Computed values

1. aqueous oxidation of the Ge-Ge bond of GeH3-GeH3 (a cluster model of germanium) by peracetic acid with HF, microsolvated by 3 additional waters, 1 M etchant with its components preassociated, oxidation in a single step: ωB97M-V/SMD//B3LYP-D4 (remark: this method missed its lab check; probably too high, as this functional overestimates saddles with a long O-O bond) Gibbs energy of the transition state relative to the separated reactants (2 Ge-O bonds form, Ge-Ge breaks, O-O breaks and H transfer, 25 °C) 160.0 kJ mol⁻¹
2. α-cristobalite SiO2(101) with 4.9 single silanols per nm², those unreacted O-H bonds that were held in place (5 per cell) around the step O-H* + InMe3 → O-InMe2* + CH4, 1.6 nm² cell: finite-field PBEsol (remark: not checked against measurements; the product may have lower forms; each bond is taken as a local mode) total IR intensity of their stretching modes after the reaction step (electric field normal to the surface) 27 km/mol
3. a-ZrO$_2$ with Pt(111) top and bottom electrodes, O atom (bonded to 3 Zr at 2.02 to 2.52 Å; 4.4 Å into the amorphous ZrO2 from the electrode's outer plane) in a stack: PBEsol ΔSCF on r²SCAN geometries (remark: atoms' shifts narrowly missed their lab check; one small model of the interface; the oxide's binding energies are probably too high) O 1s CEBE (zero at E$_F$, scale calibrated to one measured line) 529.06 eV
4. 4H-SiC, Ir in an interstitial position (Ir$_{i}$), 4H polytype, charge +2, spin 1/2, about Cs symmetry, nucleus: Si with 4 C at 1.86 to 1.88 Å, 4.03 Å from the atom with the most spin: r²SCAN on HSE06 geometries (remark: this charge is never the stable one; sensitive to the k-mesh; the isotropic part lacks core polarization) isotropic hyperfine interaction with the ²⁹Si nucleus -78.6 MHz, anisotropic HF interaction constant b for ²⁹Si (defined by A∥ = a + 2b) -8.18 MHz
5. m-HfO$_2$, Lu on the Hf site (Lu$_{Hf}$), charge +1, spin 1, about C1 symmetry, nucleus: O with 3 Hf at 2.05 to 2.15 Å, 2.66 Å from the atom with the most spin: r²SCAN on HSE06 geometries (remark: a lower, rearranged state exists; in a test radical the isotropic part was over 25% off the all-electron value) ¹⁷O Fermi contact term -6.32 MHz, ¹⁷O dipolar hyperfine coupling T (A∥ = a$_{iso}$ + 2T) -5.98 MHz
6. gas-phase proton-transfer reaction Sc(CH$_3$O)Cl$_2$ + CH$_3$OH → Sc(CH$_3$O)$_2$Cl + HCl: collision-limit rate theory on ωB97M-V//ωB97X-D3(BJ) (remark: this method missed its lab check on rates; no saddle was found, and the real rate may be far lower; the pair may be trapped as a complex) upper bound on log₁₀(k$_∞$/k$_{coll}$) at 100 °C -4.6, upper bound on log₁₀(k$_∞$/k$_{coll}$) at 200 °C -3.8, upper bound on log₁₀(k$_∞$/k$_{coll}$) at 300 °C -3.3, upper bound on log₁₀(k$_∞$/k$_{coll}$) at 400 °C -2.9
7. the sublimation 1/2 Pb2(hmds)2(OiPr)2(s) → PbC9H25NOSi2(g), molecular crystal, space group P-1, 1 formula unit per primitive cell: rev-vdW-DF2 (remark: this method missed its lab check on differences between like compounds; this functional's sublimation energies depend on the pseudopotentials) sublimation energy at 0 K without ZPE 152.7 kJ mol⁻¹, enthalpy of sublimation at 298 K 149.2 kJ mol⁻¹
8. amorphous oxide with a metal composition of In:Ga:Zn = 2:1:3, O atom (bonded to 1 In and 3 Zn; 3.16 Å from the defect) at interstitial H (charge +1; as a hydroxyl; nearest metals Zn at 2.3 Å, Zn at 2.5 Å, Zn at 2.5 Å, Zn at 2.6 Å and Ga at 2.8 Å): LAK on r²SCAN geometries (remark: such values missed their lab check; a learned potential made the glass) ¹⁷O quadrupolar coupling constant C_Q -1.72 MHz
9. a Ga vacancy with added 2 H near the interface of Al2O3 on As-terminated In0.5Ga0.5As(001), 5.4 Å into the In0.5Ga0.5As from interface 1, the upper As-terminated (001) face of In0.5Ga0.5As against Al2O3: HSE06 (remark: one site in one model; shallow levels aren't counted) equilibrium charge state with E$_F$ = E$_{VBM}$ of In$_{0.5}$Ga$_{0.5}$As 1 e, charge state with the lowest formation energy for E$_F$ at the CBM of In$_{0.5}$Ga$_{0.5}$As -1 e
10. cristobalite-like GeSe$_2$ (I$\bar{4}$2d, No. 122), B in an interstitial position (B$_{i}$): r²SCAN+rVV10 Bader charge of the B atom in charge state -3 0.23 e
11. gaseous SnMe(NMe2)3, name: tris(dimethylamido)(methyl)tin: G0W0@ωB97X-D3(BJ)//ωB97X-D3(BJ) (remark: not checked against measurements) ionisation energy of occupied level 2, counted from the highest, degenerate levels grouped 8.0 eV, ionisation energy of occupied level 3, counted from the highest, degenerate levels grouped 8.7 eV, ionisation energy of occupied level 4, counted from the highest, degenerate levels grouped 10.7 eV, ionisation energy of occupied level 5, counted from the highest, degenerate levels grouped 11.1 eV, ionisation energy of occupied level 6, counted from the highest, degenerate levels grouped 11.3 eV, ionisation energy of occupied level 7, counted from the highest, degenerate levels grouped 12.8 eV
12. otherwise hydrogen-covered silicon (110) face, band of the antisymmetric Ge-H stretch of GeH3 bonded to Ge (one mode per cell) at the reacting site after the step Ge2H6(g) → GeH3* + GeH3* (at two bonded surface atoms (bare Si and bare Ge)), cell area 1.3 nm²: r²SCAN+rVV10 (remark: the product may have lower forms) average bond length for the stretching mode 1.532 Å, k$_∥$ (Cartesian, interatomic, along the bond) 15.5 eV/Å²
13. amorphous oxide with a metal composition of In:Ga:Zn = 1:4:1, O atom (bonded to 3 Ga; 2.80 Å from the defect) at an O vacancy holding two H (charge 0; as two H on metals; the missing O was bonded to 3 Ga and 1 Zn; nearest metals Ga at 1.7 Å, Ga at 2.0 Å, Ga at 2.4 Å, Zn at 2.7 Å and Ga at 3.5 Å): r2SCAN (remark: not checked against measurements; a learned potential made the glass; with the core hole its sign may differ) initial-state O 1s core-level binding energy shift relative to the O average in the defect-free film -0.23 eV, O 1s binding energy shift in the initial-state approximation, relative to the same atom without the defect 0.13 eV
14. Ruddlesden-Popper Sr5Ti4O13 with 1 Pb for Sr in 2 formula units, stress-free, space group P1, the ideal Ruddlesden-Popper cell's axes a ≤ b: PBEsol (remark: not checked against measurements) cell length a 3.884 Å, b-axis length 3.896 Å, unit-cell edge length c 35.896 Å, formula unit volume V$_{fu}$ 271.65 Å³, average cation–anion–cation bond angle between linked octahedra 173.3 °, maximum deviation of the cell angles from 90° 0.4 °
15. the reactant complex of the gas-phase protolysis WH2Cp2 + CH3CH2OH → WH(CH3CH2O)Cp2 + H2, singlet: ωB97M-V//ωB97X-D3(BJ) (remark: not checked against measurements) ΔH(298 K) relative to separated reactants -31.4 kJ mol⁻¹
16. Pt (Fm$\bar{3}$m, No. 225), P–vacancy complex, P at a site neighboring 8 Pt: PBEsol on rescaled r²SCAN geometries (remark: not checked against measurements; run without spin, though r2SCAN would give the crystal moments) binding energy of interstitial phosphorus to the vacancy excluding ZPE (positive for attraction) 1.74 eV, vacancy trap binding energy for the phosphorus interstitial (attraction positive, r2SCAN ZPVE included) 1.78 eV
17. indium gallium oxide (amorphous, 3 In per 1 Ga), O atom (neighbours Ga at 1.90 Å (which has 6 O), In at 2.15 Å (5 O), In at 2.29 Å (6 O)), pristine, quenched model 6, 1 eV broadening, energies calibrated against the measured ZnO peak: r²SCAN with half a core hole (remark: not checked against measurements; a learned potential made the glass) X-ray absorption cross-section σ at O K-edge peak 1 of 3 0.79 Mb, O K-edge absorption cross section at the 2nd of 3 peaks 0.83 Mb, maximum cross-section of the 3rd of 3 peaks in the O K-edge absorption spectrum 0.97 Mb
18. β-Si$_3$N$_4$ (P6$_3$/m, No. 176), defect pair of Hf on the Si site and P on the Si site (Hf$_{Si}$–P$_{Si}$), charge 0, spin 1/2, about C1 symmetry, nucleus: Si with 4 N at 1.68 to 1.76 Å, 2.93 Å from the atom with the most spin: HSE06 (remark: this charge is never the stable one; the isotropic part lacks core polarization) ²⁹Si A-tensor principal component of least magnitude 3.35 MHz, intermediate-magnitude principal value of the ²⁹Si hyperfine tensor 3.50 MHz, largest-magnitude principal value of the ²⁹Si hyperfine tensor -6.93 MHz
19. amorphous In-Ga-Zn oxide (In:Ga:Zn = 2:1:2), O atom (bonded to 2 In, 1 Ga and 1 Zn; 3.91 Å from the defect) at interstitial H (charge -1; as H on metal; nearest metals Zn at 1.7 Å, Zn at 1.7 Å, In at 3.2 Å, In at 3.2 Å and Zn at 3.5 Å): r2SCAN (remark: such values missed their lab check; a learned potential made the glass; usually not the lowest form at this charge) ¹⁷O quadrupolar coupling constant C_Q -3.66 MHz, quadrupolar asymmetry parameter η$_Q$ 0.58
20. the reaction RhCl(PF3)2* → RhCl(PF3)* + PF3* on Rh(111) precovered with 5.1 O per nm², 1.57 nm² cell: optB88-vdW//rev-vdW-DF2 (remark: the same calculation in rev-vdW-DF2 missed its lab check on clean surfaces' barriers; the barrier may be too high, as the path starts above the reactants' lowest state) activation barrier relative to the adsorbed reactant 0.67 eV, transition-state energy referenced to the vapor-phase reactant -2.10 eV, difference in gas-referenced transition-state energy between the covered and clean surfaces (covered − clean) 1.17 eV
21. C-type Y$_2$O$_3$, defect pair of Al on the Y site and Al on the Y site (Al$_{Y}$–Al$_{Y}$), energetically preferred configuration in each charge state: DD-r²SCAN (remark: the supercell may bias an open shell's anisotropy; unreliable, as a carrier is only weakly bound; not checked against measurements) minimum principal component of the elastic dipole tensor, charge state -1, Fermi level at the valence band maximum (positive for expansion) -26.4 eV, second-largest principal value of the elastic dipole tensor P$_{ij}$ at q = -1 with the Fermi level at the valence band edge (positive sign for expansion) -19.7 eV, largest principal value of the elastic dipole tensor in charge state -1 with the Fermi level at the VBM (positive for lattice expansion) -13.1 eV
22. Si3N4 on Si(001), N atom (bonded to 3 Si at 1.75 to 1.78 Å; 2.4 Å from the defect's centre; 1.7 Å into the amorphous Si3N4 from the interface) at an N vacancy (charge +1; 1.6 Å into the amorphous Si3N4 from the interface) in a stack: r²SCAN ΔSCF on HSE06 geometries (remark: atoms' shifts narrowly missed their lab check; one small model of the interface) nitrogen 1s binding energy minus its average over the interior of the amorphous Si$_3$N$_4$ lacking the defect 0.24 eV
23. non-crystalline Hf$_2$Si$_2$O$_5$N$_2$, reaction Hf-O + HCl → Hf-Cl + H-O of one molecule with one Hf-O bond, at one 2.33 Å bond picked as typical, with the attacked Hf bonded to 5 O and 3 N, and the leaving O to 1 Si and 2 Hf at angles of 92° and 100° to the bond, in the product: r²SCAN+rVV10 (remark: a learned potential made the glass; other bonds change too; the molecule falls apart with no barrier) Hf–O distance (attacked atom to leaving atom) 2.97 Å, r(Hf_attacked–Cl_molecule) 2.65 Å, distance between the attacking molecule's chlorine and the transferring hydrogen 2.35 Å, interatomic distance between the departing O and the migrating H 0.97 Å
24. bare GaN(10$\bar{1}$0) surface, O atom (in O4Ru; bonded to Ru, and to Ga of the surface) of reacted RuO4 (split into O3Ru (on Ga and N) and O (on Ga)), adsorption density 1.01 nm⁻²: r²SCAN on r²SCAN+rVV10 geometries (remark: other products may be lower) ground-state partial charge on O from Bader analysis -0.89 e